First-principles data

We ran DFT (r2SCAN) on Fe3Ir (space group R-3m) and found that its absolute local spin moment on Fe including SOC is 3.00 μB, its absolute local spin moment on Ir including SOC is 0.81 μB and its net spin moment μ_S from a spin-orbit calculation is 9.44 μB per formula unit.
When Y5AlBi2 (space group Pnma) is calculated with r²SCAN+rVV10, the absolute local spin moment on Y including SOC is 0.16 μB and the net spin moment μ_S from a spin-orbit calculation is 1.95 μB per formula unit.
We ran DFT (r2SCAN) on CrUS3 (space group Pnma) and found that its absolute local spin moment on Cr including SOC is 3.12 μB, its absolute local spin moment on U including SOC is 2.14 μB and its net spin moment μ_S from a spin-orbit calculation is 5.87 μB per formula unit.
We ran r²SCAN+U+rVV10 on Tl2Fe(CO3)2 (space group C2/m) and found that its absolute local spin moment on Fe including SOC is 3.49 μB.
We ran r²SCAN+U on La2MnSnO6 (space group R-3) and found that its absolute local spin moment on Mn including SOC is 4.21 μB.
When Cs3UF7 (space group Cm) is calculated with r²SCAN+U, the absolute local spin moment on U including SOC is 1.57 μB and the net spin moment μ_S from a spin-orbit calculation is 1.90 μB per formula unit.
We ran DFT (r2SCAN) on NbNi4Ir (space group F-43m) and found that its absolute local spin moment on Ni including SOC is 0.42 μB, its absolute local spin moment on Ir including SOC is 0.27 μB and its net spin moment μ_S from a spin-orbit calculation is 1.67 μB per formula unit.
We ran r²SCAN+U on CsNpPuCl6 (space group P-31c) and found that its absolute local spin moment on Np including SOC is 3.65 μB, its absolute local spin moment on Pu including SOC is 5.24 μB and its net spin moment μ_S from a spin-orbit calculation is 9.74 μB per formula unit.